Simulation summary

Task: estimate the r2SCAN on r2SCAN+rVV10 geometries result for a free-standing (001) film of 6 cation layers cut from polar orthorhombic (Pca21) ZrO2 (polar axis c, with 1 × (O replaced by 2 F) on each face per 27 Å² cell, faces named by its polarization as cut) (remark: not checked against measurements; the film left that phase as it relaxed, and what it became depends on the search).
Answer: slab excess energy over the bulk crystal and isolated HF and H2O at 0 K, divided by the combined area of both faces -0.257 J m-2, formation energy relative to bulk monoclinic P21/c and gas-phase HF and H2O at 0 K -21.3 meV per cation and difference in vacuum energy level, positively poled face minus negatively poled face 0.00 eV

Q: What does one-shot HSE06 on r2SCAN+rVV10 orbitals and geometries give for a Pca2_1 HfO2 (011) slab in vacuum (8 cation layers) (polarization along c, NH substituted for O on both surfaces, 3 per surface per 37 Å² cell) (remark: not checked against measurements; includes the effect of the field from its faces' net charge)?
A: The slab excess energy over the bulk crystal and isolated NH3 and H2O at 0 K, divided by the combined area of both faces is 2.905 J m-2 and the formation energy relative to bulk monoclinic P21/c and gas-phase NH3 and H2O at 0 K is 913.7 meV per cation.

Q: What does PBEsol on r2SCAN+rVV10 geometries give for a Pca2_1 Hf0.5Zr0.5O2 (011) slab in vacuum (12 cation layers) (alternately stacked Hf and Zr planes, polar direction parallel to c, bare faces designated by the polarization of the bulk-truncated slab) (remark: not checked against measurements; the film left that phase as it relaxed, and what it became depends on the search)?
A: The slab energy in excess of the bulk crystal divided by the total area of both surfaces is 1.374 J m-2, the E − E(bulk monoclinic P21/c) is 323.1 meV per cation and the difference in vacuum energy level, positively poled face minus negatively poled face is 0.00 eV.

Q: What does PBEsol on r2SCAN+rVV10 geometries give for an unsupported (0001) nanosheet of 2 cation layers taken from the wurtzite polymorph of ZnO (P6_3mc) (2×2 cell, with 1 × (O²⁻ added on the positive face and O²⁻ taken off on the negative face) per 36 Å² cell, faces named by its polarization as cut) (remark: not checked against measurements; the film left that phase as it relaxed, and what it became depends on the search; the phase may yet survive in DFT)?
A: The slab energy in excess of the bulk crystal divided by the total area of both surfaces is 0.689 J m-2, the formation energy E_f with respect to bulk wurtzite (P63mc) is 388.9 meV per cation and the difference in vacuum energy level, positively poled face minus negatively poled face is 0.00 eV.